Computed values

Q: What does transition-state theory on rev-vdW-DF2//r²SCAN+rVV10 (no better than guessing on published processes) give for the initial uptake of tricarbonyl(2,3-dimethylbutadiene)ruthenium with no inhibitor on clean Co(0001) vs. methylated amorphous SiO<sub>2</sub> as a proxy for SiOCH, with Si-CH<sub>3</sub> and OH densities of 2.8 and 1.4 nm⁻² (precursor at 10 Pa) (remark: this method missed its lab check on sticking probabilities; first steps on ideal surfaces, not a film's selectivity; one patch of a glass that a learned potential made; the slab may have a lower form; this approach missed its lab check on selectivity; uptake on Co(0001) may be too high; uptake on SiOCH may be too low)?
A: The log10 of the Co(0001)/SiOCH uptake rate ratio at 150 °C is 14.3.